Simulation summary

| Compound | System | Functional | Remark | Result |
|---|---|---|---|---|
| W(110) with a terrace F density of 0.9 per nm² | etch step *WO + *F → WOF(g) (the W is an adatom, and takes F from the terrace), 1.13 nm² cell | RPBE//r2SCAN+rVV10 | not checked against measurements; the open-shell product is less sure | reaction energy (to the separated products) 4.03 eV; desorption energy of the gaseous product 5.29 eV |
| SiCl₃F(a) → SiCl₃(a) + F(a) on the Si-terminated (112) face of the tetragonal polymorph of MoSi₂ | - | optB88-vdW//rev-vdW-DF2 | not checked against measurements | reaction energy (each species adsorbed separately) -1.22 eV |
| decomposition of adsorbed BOC(CH₃)(CHC(CH₃)(O)) to adsorbed acetylacetonate and adsorbed atomic boron on the (101̄5) surface of ruthenium | acac: acetylacetonate | rev-vdW-DF2 | not checked against measurements | reaction energy (each species adsorbed separately) 0.06 eV |
| surface reaction cyclo[CH₂CH₂CH₂CHCHCH](ads) → chd(ads) + H(ads) on Ir(111) | chd: 1,3-cyclohexadiene | rev-vdW-DF2 | not checked against measurements | reaction energy (each species adsorbed separately) -0.27 eV |